Simulation summary

WN (P6₃mc, #186), -0.8% equibiaxial strain in (0001)
functional: r2SCAN
lattice parameter a: 5.682 Å
lattice parameter c: 5.783 Å
crystal density: 16.25 g/cc
⟨dNN⟩: 2.159 Å
shortest N–neighbor distance in the first coordination shell: 2.146 Å
maximum distance from N to its first-shell neighbors: 2.235 Å
measured: unstrained WN (phase not stated): density = 15940 kg/m³

Nb2CoIrNi8 (P-4m2)
functional: PBEsol
lattice parameter a: 4.629 Å
lattice parameter c: 6.548 Å
crystal density: 10.73 g/cc
⟨dNN⟩: 2.432 Å
shortest Nb–neighbor distance in the first coordination shell: 2.704 Å
maximum distance from Nb to its first-shell neighbors: 2.842 Å

pyrite-type RuSe₂
functional: r2SCAN+D3(BJ)
lattice parameter a: 5.943 Å
crystal density: 8.195 g/cc
⟨dNN⟩: 2.469 Å
shortest Ru nearest-neighbor distance: 2.474 Å
measured: a = 5.935 Å (pyrite type, X-ray diffraction), density = 8.25 g/cm³ (pyrite)

SrHfP₂O₈ (P3̄, #147)
functional: PBEsol
lattice parameter a: 5.223 Å
lattice parameter c: 7.019 Å
crystal density: 4.566 g/cc
⟨dNN⟩: 1.675 Å

Bi (Pnma), started as Pnma
functional: PBEsol
lattice parameter a: 6.371 Å
unit cell dimension b: 4.599 Å
lattice parameter c: 4.531 Å
crystal density: 10.46 g/cc
⟨dNN⟩: 3.213 Å
shortest Bi nearest-neighbor distance: 3.213 Å
measured: Bi (arsenic structure, R-3m): density = 9.75 g/cm³

Hf₂ZrNi₄Sb₄ (I4̄2m, #121)
functional: r2SCAN
lattice parameter a: 6.053 Å
lattice parameter c: 11.94 Å
crystal density: 8.880 g/cc
⟨dNN⟩: 2.584 Å

Sn₃S₃Se₂Te (P3m1, #156), -0.8% equibiaxial strain in (0001)
functional: r2SCAN+D3(BJ)
lattice parameter a: 3.748 Å
lattice parameter c: 18.72 Å
crystal density: 5.378 g/cc
⟨dNN⟩: 2.661 Å
shortest Te–neighbor distance in the first coordination shell: 2.891 Å
maximum distance from Te to its first-shell neighbors: 2.891 Å

Sr₂TeSe₂ (I4/mmm, #139), at 3 GPa
functional: HSE06
lattice parameter a: 4.224 Å
lattice parameter c: 16.16 Å
crystal density: 5.308 g/cc
⟨dNN⟩: 2.898 Å
shortest Te–neighbor distance in the first coordination shell: 2.793 Å
maximum distance from Te to its first-shell neighbors: 2.793 Å